compound & symmetry & case & functional & remark & result \\
\hline
Li$_{4}$Au$_{2}$InSn & No. 160 & - & DFT (PBE) & - & N(E) within ~0.2 eV of E$_{F}$ 0.281 states/eV per atom \\
MnFeTe$_{2}$ & No. 164 & (0001) in-plane biaxial strain of +1% & DFT (PBE) & - & N(E) within ~0.2 eV of E$_{F}$ 0.554 states/eV per atom; spin polarization P close to the Fermi level 17.75 %; max. atomic spin moment m$_{s}$ 3.341 μ_B \\
TiAgCu$_{2}$ & No. 225 & - & LDA (VWN) & - & N(E) within ~0.2 eV of E$_{F}$ 0.806 states/eV per atom; avg. Fermi velocity v$_{F}$ 3.247 10⁵ m/s \\
HfSnSe$_{4}$ & - & two-dimensional crystal & DFT (PBE) & - & N(E) within ~0.2 eV of E$_{F}$ 0.195 states/eV per atom \\
rhombohedral Ni$_{3}$Se$_{2}$ & No. 155 & - & DFT-LDA & - & N(E) within ~0.2 eV of E$_{F}$ 0.417 states/eV per atom \\
B2 CoGa & Pm-3m & - & DFT (PBEsol) & - & N(E) within ~0.2 eV of E$_{F}$ 0.599 states/eV per atom; avg. Fermi velocity v$_{F}$ 2.756 10⁵ m/s \\
ordered CdS$_{0.4}$Se$_{0.6}$ & No. 12 & +4.5% [100]/[010] shear strain & DFT (PBEsol) & - & N(E) within ~0.2 eV of E$_{F}$ 0.133 states/eV per atom; total energy per atom referenced to zero strain 5.456 meV per atom; tangential stress 1.796 GPa \\
In$_{2}$MnFeO$_{6}$ & No. 187 & +3.38% [0001]/[1$\bar{1}$00] shear strain & DFT-LDA & doubtful & N(E) within ~0.2 eV of E$_{F}$ 0.100 states/eV per atom; spin polarization P close to the Fermi level -38.40 % \\
C15 SrPd$_{2}$ & - & cell parameters taken from SrRh$_{2}$ & RPBE & - & N(E) within ~0.2 eV of E$_{F}$ 0.403 states/eV per atom \\
BaFe$_{2}$PAs & No. 107 & biaxially strained by +3% in the (110) plane, cell otherwise fixed & DFT (PBEsol) & - & N(E) within ~0.2 eV of E$_{F}$ 0.583 states/eV per atom; total energy per atom referenced to zero strain 20.18 meV per atom; average of the two in-plane principal stresses (tension taken as positive) 5.609 GPa \\
CdIn$_{2}$Ge$_{2}$ & No. 141 & - & WC & - & N(E) within ~0.2 eV of E$_{F}$ 0.453 states/eV per atom \\
Pt$_{3}$NiGe$_{2}$Si$_{2}$ & No. 6 & (001) in-plane biaxial strain of -1.2% & DFT (PBE) & - & N(E) within ~0.2 eV of E$_{F}$ 0.304 states/eV per atom; total energy per atom referenced to zero strain 3.282 meV per atom; average of the two in-plane principal stresses (tension taken as positive) -2.773 GPa \\